First-principles data

Compound	Symmetry	Case	Theory	Remark	Result
MgO	Fm-3m	Sb on Mg's site, charge -1, no free-carrier scattering	PBEsol (partly with r²SCAN force constants) + T-matrix and Boltzmann transport	the same calculation in r2SCAN missed its lab check on dopants that give free carriers; the defect's scattering is probably a little low; may not be converged in the phonon mesh	lattice heat conductivity for 1 × 10¹⁷ defects per cubic centimetre at room temperature 53.9 W m-1 K-1; lattice thermal conductivity (LTC) with 1 × 10^18 defects/cm^3 at room temperature 52.2 W m-1 K-1; lattice thermal conductivity (LTC) with 1 × 10^19 defects/cm^3 at room temperature 45.0 W m-1 K-1; 300 K lattice thermal conductivity at a defect density of 1E20 cm-3 24.3 W m-1 K-1; lattice thermal conductivity κL (300 K, 1e21 defects/cm³) 6.28 W m-1 K-1
m-hafnium oxide	-	Er atom occupying a Hf lattice site, defect charge -1, excluding free-carrier scattering, n_def = 1×10²⁰ cm⁻³, cell with a < b < c	r²SCAN + T-matrix and Boltzmann transport	this method missed its lab check on dopants that give free carriers; the defect's scattering is probably a little low; the host's anharmonic force constants fit less well than usual	lattice thermal conductivity along the a axis at room temperature 12.8 W m-1 K-1; phonon thermal conductivity in the b direction at room temperature 14.2 W m-1 K-1; lattice thermal conductivity perpendicular to the ab plane at room temperature 10.9 W m-1 K-1
corundum-type gallium oxide	-	B atom occupying a Ga lattice site, orientationally averaged, 1×10²⁰ cm⁻³ defects in the +4 charge state, B displaced from the lattice site on relaxation, without phonon–carrier scattering	r²SCAN + T-matrix and Boltzmann transport	this method missed its lab check on dopants that give free carriers; the defect's scattering is probably a little low; rough, as an atom is too loosely held to be harmonic	κ_lat at room temperature with boundary scattering (L = 20 nm) 4.66 W m-1 K-1; κ_lat at room temperature with boundary scattering (L = 100 nm) 6.15 W m-1 K-1; κ_lat at room temperature with boundary scattering (L = 1000 nm) 7.82 W m-1 K-1
AlSb	F-43m	Ti on Al's site, charge -1, 2 unpaired electrons, no free-carrier scattering, 1e20 defects/cm³	r²SCAN + T-matrix and Boltzmann transport	this method missed its lab check on dopants that give free carriers; the defect's scattering is probably a little low; leaves out scattering by the defect's spin or reorientation	κ_lat at room temperature with the defect modeled as a pure force-constant perturbation 31.7 W m-1 K-1
4H-silicon carbide	-	Co interstitial, polytype 4H, +1 charge state, 2 unpaired electrons, without free-carrier scattering, defect density 1×10^20 cm^-3, averaged over all directions	PBEsol (partly with r²SCAN force constants) + T-matrix and Boltzmann transport	the same calculation in r2SCAN missed its lab check on dopants that give free carriers; the defect's scattering is probably a little low; leaves out scattering by the defect's spin or reorientation	κ_lat at room temperature with boundary scattering (L = 20 nm) 24.2 W m-1 K-1; κ_lat at room temperature with boundary scattering (L = 100 nm) 50.9 W m-1 K-1; κ_lat at room temperature with boundary scattering (L = 1000 nm) 89.0 W m-1 K-1
bixbyite indium oxide	Ia-3	Ni interstitial, 1 × 10^20 defects per cm^3, each with charge +2 and 2 unpaired electrons, no phonon scattering by free carriers	HSE06 (partly with r²SCAN force constants) + T-matrix and Boltzmann transport	the same calculation in r2SCAN missed its lab check on dopants that give free carriers; the defect's scattering is probably a little low; leaves out scattering by the defect's spin or reorientation	κ_lat at room temperature with boundary scattering (L = 20 nm) 3.29 W m-1 K-1; κ_lat at room temperature with boundary scattering (L = 100 nm) 5.23 W m-1 K-1; κ_lat at room temperature with boundary scattering (L = 1000 nm) 8.66 W m-1 K-1
diamond-cubic Ge	Fd-3m	interstitial B, charge -1, no free-carrier scattering, 1e20 defects/cm³	PBEsol (partly with r²SCAN force constants) + T-matrix and Boltzmann transport	the same calculation in r2SCAN missed its lab check on dopants that give free carriers; rough, as its electronic state depends on the k-points; the host's gap nearly or wholly closes in this functional; sensitive to a small gap between the defect's levels	κ_lat at room temperature with boundary scattering (L = 20 nm) 5.13 W m-1 K-1; κ_lat at room temperature with boundary scattering (L = 100 nm) 8.64 W m-1 K-1; κ_lat at room temperature with boundary scattering (L = 1000 nm) 13.5 W m-1 K-1
α-alumina	R-3c	F interstitial, q = +1, defect density 1×10²⁰ cm⁻³, without phonon-carrier scattering, orientational average	HSE06 (partly with r²SCAN force constants) + T-matrix and Boltzmann transport	the same calculation in r2SCAN missed its lab check on dopants that give free carriers; the defect's scattering is probably a little low; may not be converged in the phonon mesh	lattice thermal conductivity κL at room temperature with the defect modeled as a massless force-constant perturbation 28.8 W m-1 K-1